{"formula": "amorphous InGaZnO4 (cooled at 270 K/ps)", "case": "Ga atom (neighbours O at 1.79, 1.89, 1.94, 2.06 and 2.11 Å; nearest metal Ga at 2.97 Å; 2.51 Å from the defect) at interstitial H (charge +1; as a hydroxyl; nearest metals Ga at 2.5 Å, Ga at 2.6 Å, Ga at 2.7 Å, In at 2.8 Å and Zn at 2.8 Å)", "xc": "HSE06 ΔSCF on r2SCAN geometries", "remark": "not checked against measurements; a learned potential made the glass; without the cell's charged background, about 0.2 eV higher per unit of positive charge", "Ga 2p XPS binding energy shift vs. the mean over Ga atoms in the defect-free film [eV]": 0.34}
{"formula": "zinc blende AlP", "case": "carbon-on-phosphorus substitution, Δμ_i = 0 for all elements, relative to the elemental phases", "xc": "rev-vdW-DF2 with HSE06 band edges", "remark": "not checked against measurements", "formation energy (E_F = E_g/2) [eV]": 1.97, "q minimizing the formation energy E_f(q) at E_F = E_g/2 above the VBM [e]": -1}